Formula; Symmetry; Case; Theory; Remark; Result
In1 S1 Se2 Y4; I4/mmm, No. 139; -; DFT-r2SCAN; -; θD^el 322.0 K
B2 IrAl; Pm-3m; Bi substituting for Al, 1 in 16; MACE-MPA-0 (machine-learned potential); -; substitution energy E_sub 5.28 eV
As2 Rh2 Sr1(001); P2_1/c, No. 14; 4.2 Å film; MACE-MPA-0 (machine-learned potential); -; surface formation energy 0.67 J/m^2
Al3 Ga1 In3 N7; R3m, No. 160; neutral Vac_In defect (site 3 of 3), 42-atom cell, from the pure elements; DFT-PBEsol; -; formation energy 5.91 eV
Al4 Ti2 Y1; I4/mmm, No. 139; neutral N_i defect, 28-atom cell, from the pure elements; DFT-PBEsol; -; formation energy -2.00 eV
Sc3AsTe3; P21/m; (010) surface, 7.9 Å film; DFT-HSE06; -; calculated smallest direct gap 1.162 eV
Li2 Se2 Sr1(11-20); P-3m1, No. 164; 10.7 Å film; TPSS; doubtful: it includes the strain energy of another functional's geometry; surface formation energy 0.54 J/m^2
As2 Li4 Sr1(11-20); R-3m, No. 166; 6.6 Å film; HISS; doubtful: it includes the strain energy of another functional's geometry; surface formation energy 0.88 J/m^2